Computed values

dissociative electron attachment to gas-phase NClBr2 giving NClBr⁻ (a weakly bound complex of fragments) + Br / PBE0-D3(BJ)//ωB97X-D3(BJ) (remark: not checked against measurements) / thermochemical reaction threshold ΔE(0 K) -1.21 eV
β-Si3N4 (P63/m), Zr on Si's site, net spin 1 μB at charge -1 and 0 μB at charge -2 / HSE06 + one-dimensional multiphonon theory (remark: such values missed their lab check badly, and real capture can be far faster) / direct non-radiative multiphonon capture cross-section for electrons at 300 K, defect initially in charge state -1 1.3e-17 cm² / direct non-radiative multiphonon capture cross-section for electrons at 150 K, defect initially in charge state -1 1.4e-18 cm² / direct non-radiative multiphonon capture cross-section for electrons at 450 K, defect initially in charge state -1 4e-17 cm² / nonradiative electron capture coefficient at 300 K, direct multiphonon emission, for a center initially in charge state -1 1.8e-10 cm³/s / activation energy of the electron capture cross-section near 300 K, charge state -1 0.08 eV
gas-phase dissociative electron attachment e⁻ + CH2(SiMe3)2 → (CH3)2SiCH2Si(CH3)3 + CH3⁻, parent molecule: bis(trimethylsilyl)methane / PBE0-D3(BJ)//ωB97X-D3(BJ) (remark: not checked against measurements) / thermochemical reaction threshold ΔE(0 K) 3.83 eV
amorphous InGaZnO4 (a-InGaZnO4), Ga atom (with a share of the trapped electrons; neighbours O at 1.84, 1.87 and 1.88 Å; nearest metal In at 2.63 Å; 5.1 Å from the defect) at interstitial H (charge -1; as a hydroxyl; nearest metals Zn at 2.3 Å, Ga at 2.3 Å, In at 2.6 Å, Ga at 2.7 Å and Ga at 3.2 Å) / HSE06 ΔSCF on r²SCAN geometries (remark: not checked against measurements; a learned potential made the glass; it may ionize in a larger cell; metals trap two of the electrons, and in HSE06 such forms are almost never as stable as charge +1; includes a lasting rearrangement of the glass; without the cell's charged background, about 0.2 eV higher per unit of positive charge) / EB(Ga 2p) − ⟨EB(Ga 2p, defect-free film)⟩ -1.03 eV
amorphous Ga-Zn oxide (Ga:Zn = 1:5), O atom (bonded to 1 Ga and 2 Zn; 3.83 Å from the defect) at an O vacancy holding two H (charge +2; as one H on metal and a hydroxyl; the missing O was bonded to 2 Ga and 1 Zn; nearest metals Ga at 1.4 Å, Zn at 1.9 Å, Ga at 2.3 Å, Zn at 3.6 Å and Zn at 3.6 Å) / DFT (r2SCAN) (remark: not checked against measurements; a learned potential made the glass; includes a lasting rearrangement of the glass; without the cell's charged background, about 0.2 eV higher per unit of positive charge; with the core hole its sign may differ) / ΔEB(O 1s, initial state) with respect to the pristine-film O average -0.36 eV / initial-state ΔBE(O 1s) vs. the same atom without the defect -0.18 eV
V_Ti in free-standing monolayer TiS3 / rev-vdW-DF2 (remark: the same atoms are lower as another defect; such values missed their lab check) / acceptor ionization energy (0/−) 0.50 eV / (0/−) thermodynamic transition level below the conduction band edge -0.20 eV / Fermi-level position of the 0/-1 charge-state transition, with the vacuum level as zero -5.08 eV
monoclinic HfO2(-111) hydroxylated to 2.3 bridged and 2.3 terminal OH groups/nm², C atom (in C7H9Ru; bonded to 2 H and 2 C) of the adsorbed product of the step O-H* + Ru(EtCp)2 → O-Ru(EtCp)* + EtCpH, θ = 0.76 nm⁻² / r²SCAN ΔSCF on r²SCAN+rVV10 geometries (remark: not checked against measurements; the product may have lower forms) / core-level C 1s binding-energy shift (relative to C bonded to 2 H and 2 C in gaseous Ru(EtCp)2) -0.17 eV / initial-state part of the C 1s shift (relative to C bonded to 2 H and 2 C in gaseous Ru(EtCp)2) 0.66 eV / final-state (screening) part of the C 1s shift (relative to C bonded to 2 H and 2 C in gaseous Ru(EtCp)2) -0.83 eV
Nb adatom on suspended graphene with a double vacancy in which 4 of the edge carbons are substituted by O, at its adsorption site / r²SCAN+rVV10 (remark: this method missed its lab check) / absolute out-of-plane displacement from the sheet mid-plane 0.78 Å
CNH2(ads) → NH2(ads) + C(ads) on Cu(111) / harmonic transition-state theory on rev-vdW-DF2 (remark: this method missed its lab check on barriers) / log10(kf/s⁻¹) at 200 °C -12.4 / log10(kf/s⁻¹) at 300 °C -8.1 / log10(kf/s⁻¹) at 400 °C -5.0 / log₁₀(k_−1/s⁻¹), reverse step, per site with θ = 1 for each reacting adsorbate, T = 300 °C 6.1
gas-phase reaction InI2 → InI + I / PBE0-D3(BJ) / In-I internuclear distance to the outgoing ligand in the undissociated reactant 2.712 Å / Wiberg-Mayer bond order to the leaving group (total) 1.08 / relaxed bond stiffness (inverse compliance) of the bond being cleaved 114 N/m / Bader charge of the leaving ligand in the reactant -0.41 e / ΔE_elec for dissociation into unrelaxed fragments 136 kJ/mol
H2S adsorbed on hydroxylated β-Ga2O3(010) with 5.8 terminal OH and 5.8 bridging OH per nm², coverage 0.73 × 10¹⁴ cm⁻², molecular state / r²SCAN+rVV10 (remark: not checked against measurements) / E_slab+ads − E_slab − E_ads,free -0.62 eV
bare Ta(110) slab, Cl atom (bonded to 3 Ta of the surface; Cl-surface Ta 2.52 to 2.72 Å) of reacted AlCl3 (split into Al (on Ta) and 3 × Cl (on Ta)), θ = 0.81 nm⁻² / r²SCAN ΔSCF on r²SCAN+rVV10 geometries (remark: not checked against measurements; other products may be lower) / Cl 2p3/2 core-level shift (CLS) from Cl bound to Al in gas-phase AlCl3 after conversion to the vacuum scale by adding the adsorbate-free surface's work function -1.62 eV / initial-state contribution to the chlorine 2p3/2 chemical shift from chlorine bonded to aluminum in AlCl3 vapour, corrected by adding the adsorbate-free substrate's work function 1.68 eV / final-state term of ΔBE(Cl 2p3/2) vs. Cl bonded to Al in gas-phase AlCl3, after adding the work function Φ of the adsorbate-free surface -3.30 eV